Computed values

| Compound | Symmetry | Case | Functional | Remark | Result |
|---|---|---|---|---|---|
| gas-phase reaction Hf(SMe)4 → Hf(SMe)3 + SMe | - | - | a collision-limit estimate on PBE0-D3(BJ) | not checked against measurements | log10 of the upper limit to the high-pressure-limit rate constant (s⁻¹) at 200 °C -22.8; log10 of the upper limit to the high-pressure-limit rate constant (s⁻¹) at 300 °C -15.4; log10 of the upper limit to the high-pressure-limit rate constant (s⁻¹) at 400 °C -10.3 |
| Pca2_1 Hf₀.₅Zr₀.₅O₂ (101) slab in vacuum (6 cation layers) | - | polar axis c, Hf and Zr in alternate planes, with 3 H2O taken up on each face and 1 × (H⁺ taken off on the positive face and H⁺ added on the negative face) per 37 Å² cell | LDA on r2SCAN+rVV10 geometries | not checked against measurements; sensitive to the arrangement of H | E_vac at the face with positive polarisation charge referenced to E_vac at the face with negative polarisation charge 1.07 eV |
| NF₃ on fluorinated monoclinic HfO₂(1̄11) with 18.3 F/nm² | - | coverage 0.76 per nm², intact | rev-vdW-DF2//r2SCAN+rVV10 | not checked against measurements; the surface is metastable, as it has a lower form | adsorbate binding energy E_b (more negative = stronger binding) -0.17 eV |
| alpha-quartz silicon dioxide | #154 | C_{Si}-Cuᵢ pair, charge 0, spin 1/2, about C2 symmetry, nucleus: Si with 4 O at 1.58 to 1.63 Å, 3.09 Å from the atom with the most spin, mean of 2 alike | HSE06 | - | spin-up minus spin-down electron count in the atom's Voronoi cell 0.003 electrons; net p-electron spin within the atom's projector augmented-wave sphere 0.001 electrons; integrated d spin density inside the atomic PAW sphere 0.002 electrons |
| non-crystalline SiC hydrogenated to 42 at.% H (cell formula Si₄₀C₄₄H₆₀) | - | one CO2 molecule, at one cell's bottleneck, in a ring of 9 Si and 9 C atoms, centred 1.19 Å from the nearest atom of the undisturbed glass, closest contact C to H 1.90 Å, at the transition state | r2SCAN+rVV10 | the glass is a bond-switching model; for the intact gas, which may also react with the glass | net AIM charge on the molecule -0.09 e; longest intramolecular bond length 1.172 Å; max. atomic displ. (host atoms) 1.32 Å; E_strain (glass) 1.08 eV |
| asymmetric Σ3 [11̄0] tilt boundary of a (11 11 4̄)/(1 1 16) bicrystal of bcc W | - | - | PBEsol + Landauer transport | the same calculation in r2SCAN missed its lab check | areal resistance 1.50 fΩ m²; electron reflection coefficient R (mean), (11 11 4̄) side incidence 57.2 %; electron reflection coefficient R (mean), (1 1 16) side incidence 59.7 %; Landauer–Büttiker conductance per unit area 0.3882 ×10¹⁵ S/m² |
| gas-phase reaction BCl2(NEtMe) → BCl2 + NEtMe | - | - | a collision-limit estimate on r2SCAN-D4//PBE0-D3(BJ) | not checked against measurements | log10 of the upper limit to the high-pressure-limit rate constant (s⁻¹) at 200 °C -33.1; log10 of the upper limit to the high-pressure-limit rate constant (s⁻¹) at 300 °C -23.9; log10 of the upper limit to the high-pressure-limit rate constant (s⁻¹) at 400 °C -17.4 |
| the reaction TiCl4(g) + 13 AlH(CH3)2(g) → Al3Ti(s) + 6 Al(CH3)3(g) + 4 Al(CH3)2Cl(g) + 13/2 H2(g) | - | - | optB88-vdW//rev-vdW-DF2 | this method missed its lab check, putting depositions too far uphill | E_elec(products) − E_elec(reactants) -6.84 eV; Gibbs free energy of reaction at 200 °C and 1 bar partial pressure of each gas -6.82 eV; Gibbs free energy of reaction at 300 °C and 1 bar partial pressure of each gas -6.89 eV; Gibbs free energy of reaction at 400 °C and 1 bar partial pressure of each gas -6.94 eV |